Simulation summary

Formula	Space group	Functional	Remark	Enthalpy of formation [eV atom⁻¹]	measured
Pt₃Ni₅Si₈	Cm	LDA	doubtful: it includes the strain energy of another functional's geometry	-0.63	-
VW₄Ge₃Si₇	Cm	PBEsol	-	-0.33	-
NbRu₂Co	P4/mmm	MACE-MPA-0 (machine-learned potential)	-	-0.11	-
Li₂HN	R3m	LDA	doubtful: it includes the strain energy of another functional's geometry	-0.63	Li2HN (cubic): formation enthalpy -221 kJ/mol, or -0.573 eV/atom (298 K)
AlGaSe3	R32	PBEsol	-	-0.61	-
Li₅Co₉As₇	P6̄	PBE	-	-0.39	-
CuIn₃	R3̄m	PBEsol	-	0.09	-
Sn₃Ge₅	Pm	r2SCAN	-	0.06	-
AuZn₃	Pm3̄m	PW91	-	-0.13	AuZn3 (Pm-3n): formation enthalpy -0.243 eV/atom (298 K)
FeSi	P6₃/mmc	MACE-MPA-0 (machine-learned potential)	-	0.22	FeSi (P213): formation enthalpy -78.8 kJ/mol (298.15 K)
WMoSi₄	Cmme	PBE	-	-0.41	-
KSrLaWO₆	F4̄3m	PBE	-	-2.64	-
TiNb2N3	I4/mmm	LDA	doubtful: it includes the strain energy of another functional's geometry	-1.66	-
Ag₅CuSn₂	Pmm2	PBEsol	-	-0.02	-
stannite CuZn₂InS₄	I4̄2m	PBEsol	-	-0.67	-
MnZn3Cr8O16	C222	PBE+U	-	-2.29	-